compound  space group  case  theory  result  experiment
rhombohedral Fe9Zr2Th  R-3m, no. 166  -  DFT-r2SCAN  theoretical density 8.46 g/cm^3; decomposition energy (negative if stable) 4 meV atom⁻¹; cohesive energy 5.05 eV per atom; density of states at the Fermi energy 0.54 per eV per atom  -
Ti6C2N  C2/m  -  DFT-r2SCAN  net spin moment 0.05 μB/atom  -
PdSi64  P-43m  interstitial Fe  r2SCAN, against HSE06's band edges  depth of the donor charge transition level from the CBM 0.52 eV; energy separation between the deepest defect level and the nearest band edge 0.52 eV  -
orthorhombic Ga4Zn4Hf3  Immm, no. 71  (0 1 1) surface  DFT-r2SCAN  surface energy 1.34 J m-2  -
C11b WSi2  -  -  DFT-r2SCAN  heat of formation -0.31 eV per atom  formation enthalpy = -22.168 kcal/mol (298 K)
tetragonal GaTcTi  I4mm, no. 107  -  DFT-r2SCAN  theoretical density 8.05 g/cm^3; decomposition energy (negative if stable) -70 meV atom⁻¹; cohesive energy 5.18 eV per atom  -
triclinic Cd3Pd(H2PO3)8·4H2O  P1, no. 1  -  r2SCAN+rVV10  elastic shear modulus 18 GPa; Young's modulus 46 GPa  -
triclinic Ti12Zr4HfBa15O48  P1, no. 1  -  DFT-HSE06  computed energy gap 1.03 eV  -
cubic Zn3CdS4  P-43m, no. 215  -  DFT-r2SCAN  heat of formation -0.92 eV per atom  -
rhombohedral Ga4C3  R-3m, no. 166  -  DFT-HSE06  net spin moment 0.00 μB/atom  -
monoclinic Zn3As2O8  P2_1/c, no. 14  (0 0 1) surface  DFT-r2SCAN  surface energy 0.64 J m-2  -
tetragonal Pt4Ta  I4/m, no. 87  -  r2SCAN+rVV10  theoretical density 20.71 g/cm^3; decomposition energy (negative if stable) 59 meV atom⁻¹; cohesive energy 7.16 eV per atom; density of states at the Fermi energy 0.97 per eV per atom  -
CuCd2InS4  I-42m  -  DFT-HSE06  computed direct band gap 1.46 eV; computed energy gap including spin-orbit interaction 1.45 eV  -
rhombohedral Al8Dy3Tb  R3m, no. 160  -  DFT-r2SCAN  B_0 87 GPa  -
cubic SnHg3Ca  Pm-3m, no. 221  (1 1 0) surface  DFT-r2SCAN  surface energy 0.42 J m-2  -
orthorhombic NbTaO5  Pnma, no. 62  -  DFT-r2SCAN  B_0 109 GPa  -